AlN(0001) with a 3:4 ratio of adsorbed F to top-layer Al, surface Al atom (bonded to 3 N, and to Cl of the adsorbate; 1.7 Å below the adsorbate-free surface's top heavy atom) beside reacted AlMe2Cl (split into C2H6Al (on Al and F) and Cl (on Al)), adsorbate coverage of 1.00 per nm² by r²SCAN ΔSCF on r²SCAN+rVV10 geometries (remark: its lab check passed, but had no case like this; the slab has an unscreened polarization field; other products may be lower) -> final-state contribution to the Al 2p3/2 core-level shift relative to the substrate peak 0.14 eV
diamond cubic Si (Fd-3m), Ag on Si's site next to interstitial H, charge -1, spin 1/2, about Cs symmetry, nucleus: Si with 4 Si at 2.35 to 2.36 Å, 3.8 Å from the atom with the most spin, mean of 2 alike, the lower in axial coupling's size of 2 such by HSE06 (remark: not fully relaxed) -> local spin population from Voronoi analysis 0.015 electrons, l = 0 projected spin population in the atom's PAW sphere 0.001 electrons, Np↑ − Np↓ in the atom's PAW sphere 0.005 electrons
amorphous-phase InGaZnO₄, In atom (bonded to 5 O; 1.90 Å from the defect) at an O vacancy (charge +2; the missing O was bonded to 2 In and 1 Zn; nearest metals In at 1.9 Å, In at 2.3 Å, Zn at 2.4 Å, Ga at 3.4 Å and Ga at 3.5 Å) by HSE06 on r²SCAN geometries (remark: such values missed their lab check, which had only other elements; a learned potential made the glass; includes a lasting rearrangement of the glass) -> ¹¹⁵In nuclear quadrupole coupling constant (C_Q) -395 MHz
H₂ on 4H-SiC(0001) terminated by one OH group per surface Si atom, molecularly adsorbed at 1.02 per nm² by rev-vdW-DF2//r²SCAN+rVV10 (remark: not checked against measurements; an idealized termination) -> adsorption energy, defined as E(adsorbate/surface) − E(surface) − E(free adsorbate) -0.05 eV